Calculated properties

Q: What does r²SCAN+rVV10 give for Y2FeCrO6 [P21/c]?
A: The magnetization M is 0.20 μ_B/atom.

Task: estimate the r²SCAN result for tetragonal ZnSnBi2 [#122].
Answer: magnetization M 0.00 μ_B/atom

Task: estimate the r²SCAN result for monoclinic Ra7Co6O19 [#12] (remark: the magnetic order is undecided).
Answer: magnetization M 0.00 μ_B/atom

Task: estimate the r²SCAN+rVV10 result for monoclinic Tb2PdGe2 [#12] (remark: 4f moments left out).
Answer: magnetization M 0.10 μ_B/atom

Task: estimate the HSE06+D3 result for orthorhombic CuTaS3 [#62].
Answer: magnetization M 0.00 μ_B/atom

Task: estimate the HSE06 result for rhombohedral RbNiAsO4 [#148].
Answer: magnetization M 0.00 μ_B/atom

Task: estimate the r²SCAN result for Cu3Au-type HfPt3.
Answer: magnetization M 0.00 μ_B/atom

Q: What does r²SCAN give for rhombohedral Ta2Al4C5 [#166]?
A: The magnetization M is 0.00 μ_B/atom.

Q: What does r²SCAN+rVV10 give for monoclinic Cs2Ga3(As3O10)(AsO4)2 [#15]?
A: The magnetization M is 0.00 μ_B/atom.

Q: What does HSE06+D3 give for monoclinic CdZn2Se3 [#9]?
A: The magnetization M is 0.00 μ_B/atom.

Task: estimate the r²SCAN+rVV10 result for monoclinic TlZnAsO4 [#4].
Answer: magnetization M 0.00 μ_B/atom

Q: What does r²SCAN+rVV10 give for tetragonal BaIn4 [#139]?
A: The magnetization M is 0.00 μ_B/atom.

Q: What does r²SCAN give for tetragonal TaNi15Cu4 [#123] (remark: the magnetic order is undecided)?
A: The magnetization M is 0.32 μ_B/atom.

Task: estimate the r²SCAN result for ThGa2 [I41/amd].
Answer: magnetization M 0.00 μ_B/atom

Task: estimate the r²SCAN result for orthorhombic CuHg2GaS4 [#31].
Answer: magnetization M 0.00 μ_B/atom

Task: estimate the r²SCAN result for monoclinic IrNb15N20 [#8].
Answer: magnetization M 0.00 μ_B/atom

Task: estimate the r²SCAN result for hexagonal LuNiP [#194].
Answer: magnetization M 0.00 μ_B/atom

Q: What does r²SCAN+rVV10 give for tetragonal CsLi2PSe4 [#121]?
A: The magnetization M is 0.00 μ_B/atom.

Task: estimate the r²SCAN+D4 result for SmBi2O4Br [P4/mmm] (remark: 4f moments left out).
Answer: magnetization M 0.00 μ_B/atom

Q: What does r²SCAN give for orthorhombic V6MnGe [#53]?
A: The magnetization M is 0.03 μ_B/atom.

Q: What does r²SCAN+U give for tetragonal TaMo2O6 [#102]?
A: The magnetization M is 0.00 μ_B/atom.

Task: estimate the HSE06 result for tetragonal Pb2ZrTiO6 [#107].
Answer: magnetization M 0.00 μ_B/atom

Task: estimate the r²SCAN result for monoclinic LaHf4N6 [#12].
Answer: magnetization M 0.00 μ_B/atom

Q: What does HSE06 give for cubic Ba24W7O42(SO6) [#225]?
A: The magnetization M is 0.00 μ_B/atom.

Task: estimate the HSE06 result for chalcopyrite ZnSiAs2.
Answer: magnetization M 0.00 μ_B/atom

Q: What does HSEsol give for triclinic Cu8In4Al4OTe15 [#1]?
A: The magnetization M is 0.00 μ_B/atom.

Q: What does r²SCAN give for Nb10Ge7 [P-31m]?
A: The magnetization M is 0.00 μ_B/atom.

Task: estimate the r²SCAN result for monoclinic Ti2NiSi2 [#12].
Answer: magnetization M 0.00 μ_B/atom

Task: estimate the r²SCAN+rVV10 result for rhombohedral Au3Tl3P2 [#166].
Answer: magnetization M 0.00 μ_B/atom

Task: estimate the r²SCAN result for orthorhombic Fe7Ni5 [#65].
Answer: magnetization M 1.99 μ_B/atom

Task: estimate the r²SCAN+rVV10 result for triclinic CuC3N7H4 [#2].
Answer: magnetization M 0.00 μ_B/atom

Q: What does HSE06 give for triclinic AuSc3O6 [#2]?
A: The magnetization M is 0.00 μ_B/atom.